Calculated properties

4H-SiC (No. 186), W_i center, in the growth that favours it most by r2SCAN with HSE06 band edges → formation energy (EF = Eg/2) 10.02 eV
BaLaAuTeSe2 (Cmcm), La vacancy, in the growth that favours it most by r2SCAN+rVV10 with HSE06 band edges (remark: further charges may be stable) → energy of formation for net charge +1 with the electron chemical potential at the VBM 2.56 eV, energy of formation for net charge -3 with the electron chemical potential at the VBM 3.81 eV
NaBeB3O6 (Pna21), (110) surface, ending in O over Na by DFT-r2SCAN → change in distance of the outermost O atoms from the slab midplane on relaxation -0.89 Å
BaCaZnP2 (No. 36), V_Ba center by r2SCAN+rVV10 with HSE06 band edges (remark: further charges may be stable) → E(2+/-) - E_VBM 0.11 eV, E_CBM - E(2+/-) 1.08 eV, E(-/2-) - E_VBM 0.11 eV, E_CBM - E(-/2-) 1.08 eV
Rh3In2S2 (R-3m), (01-12) surface, ending in RhIn2 over S by DFT-r2SCAN → work function φ 4.24 eV
Cd0.114Mg0.886Se (P63mc), random alloy by DFT-HSE06 → calculated band gap Eg 3.36 eV
C3H6BiN9O (No. 14) by DFT-HSE06 → calculated Eg (monolayer) 3.66 eV
SrCa3Pd2 (No. 12) by r2SCAN+rVV10 → E_exfol 54.7 meV/Å^2, E_exf per atom 241 meV/atom, single-layer electronic density of states at the Fermi energy 0.61 per eV per atom, monolayer work function 2.91 eV, monolayer thickness between outermost atomic centers 4.65 Å
Al5As3S3 (No. 25), F_S center, site 1b at 0 0.5 0.81 by r2SCAN with HSE06 band edges (remark: further charges may be stable) → E(+/-) - E_VBM 2.04 eV, E_CBM - E(+/-) 0.26 eV
BaBAsO5 (P3121), (11-20) surface, ending in half a plane of O over BaAs (out of BaBAs), 2 O and 2 B, from the bulk band edges by DFT-HSE06 → electron affinity 2.24 eV
Y4In2O(010) surface (No. 11), terminated by 2 Y, with Y2In2O beneath and, on the other side, Y2In2O-terminated, with 2 Y beneath by DFT-r2SCAN → mean specific surface energy 1.15 J/m2, mean tensile surface stress averaged over in-plane directions 0.3 N/m
γ-Ca2GeO4, Sb_Ge center by r2SCAN with HSE06 band edges → emission FWHM at 300 K for hole capture in charge state 0 0.80 eV